DFT results

CaCu6Ga4 (P-6m2) by DFT-r2SCAN -> minimum Cu–Ga interatomic distance 2.42 Å, minimum Ca–Ga interatomic distance 3.08 Å
V2WO6 (P42/mnm) by r2SCAN+U -> n(V 3d) per atom summed over filled states 3.1, band center ε_3d − E_VBM of occupied V states -2.30 eV, n(W 5d) per atom summed over filled states 2.9, band center ε_5d − E_VBM of occupied W states -6.12 eV, n(O 2p) per atom summed over filled states 4.9, band center ε_2p − E_VBM of occupied O states -4.41 eV
Li3Dy2HoSe6 (C2/m) by r2SCAN shifted to the HSE06 gap -> long-wavelength refractive index 2.47, ε_∞ 6.10, n(589 nm) 2.64, optical anisotropy Δn in the long-wavelength limit 0.109, birefringence Δn at 589 nm 0.149, absorption threshold for vertical transitions at α = 1 μm⁻¹ 3.52 eV
Cm2O2(CN2) (P-3m1) by DFT-r2SCAN -> Cm 6d electron count per atom (filled states) 1.2, center of gravity of occupied Cm 6d states relative to the valence band edge E_v -3.29 eV, Cm 5f electron count per atom (filled states) 7.1, center of gravity of occupied Cm 5f states relative to the valence band edge E_v -0.97 eV, n(C 2p) per atom summed over filled states 1.9, band center ε_2p − E_VBM of occupied C states -4.97 eV
RbLi2Mg2F7 (I4/mmm) by DFT-r2SCAN -> hole effective mass in the ab plane 2.3 m₀
SrMgGa2 (Pnma) by DFT-r2SCAN -> reflectivity at 450 nm 52 %, reflectivity at 550 nm 47 %, reflectivity at 633 nm 48 %, reflectivity at 650 nm 48 %
Cu2InAlSeS3 (P1) by DFT-r2SCAN -> electron effective mass 0.19 m₀
Ba2ScZrS6 (P2_1/c) by r2SCAN+rVV10 -> n(Ba 5p) per atom summed over filled states 6.0, barycentre of the filled part of the Ba 5p band referenced to the Fermi energy -11.98 eV, n(Sc 3d) per atom summed over filled states 1.7, n(Zr 4d) per atom summed over filled states 2.7, n(S 3p) per atom summed over filled states 4.9, barycentre of the filled part of the S 3p band referenced to the Fermi energy -1.75 eV
AgAlSiS4 (I-4) by DFT-r2SCAN -> 16 component of the elastic stiffness tensor in Voigt notation -1.6 GPa
C12H11Cl2N3Zn (P-1) by r2SCAN+rVV10 -> n(H 1s) per atom summed over filled states 0.6, band center ε_1s − E_VBM of occupied H states -6.73 eV, n(Cl 3p) per atom summed over filled states 5.7, band center ε_3p − E_VBM of occupied Cl states -2.54 eV
Ba3AlO4F (Pnma) by r2SCAN shifted to the HSE06 gap -> absorption threshold for vertical transitions at α = 1 μm⁻¹ 6.14 eV, calculated onset energy in excess of the band gap E_g 0.39 eV, absorption threshold for vertical transitions at α = 10 μm⁻¹ 6.49 eV, absorption coefficient at 589 nm from direct transitions 0.00 per μm, photovoltaic efficiency limit of a 0.5 μm film from direct optical transitions 0.0 %
Na3Mg2SbSe6 (C2/m) by DFT-r2SCAN -> splitting of the top two valence bands 0.00 eV